The (010) face of intermetallic NbCo6Al5 (Cmmm) (film thickness 18.3 Å) was studied in DFT-HSE06, where its computed band-gap energy equals 0.00 eV.
Mo_Ru in intermetallic Ru2CoNi2Al5 (P4/mmm) (on 1 of 8 sublattice sites) was studied in r2SCAN+rVV10 (remark: doubtful: it includes the strain energy of another functional's geometry), where its substitution energy equals 1.95 eV.